Mg3ZnSeSTe2 (Pmm2) (1 + 1 superlattice) was studied in LDA (remark: doubtful: it includes the strain energy of another functional's geometry), where its enthalpy of formation equals -0.93 eV per atom.